Simulation summary

HSE predicts that ZnNi2Sc2 in Immm, No. 71 (remark: doubtful: it includes the strain energy of another functional's geometry) has an enthalpy of formation of -0.51 eV per atom.

GGA-PBEsol gives NbTa5Si4 in P4/m, No. 83 an enthalpy of formation of -0.62 eV per atom.

r²SCAN predicts that Ga2InSc6Al3N12 in P-1, No. 2 has an enthalpy of formation of -1.42 eV per atom.

MACE-MPA-0 (machine-learned potential) gives PdNi5Co2 in Pm, No. 6 an enthalpy of formation of 0.04 eV per atom.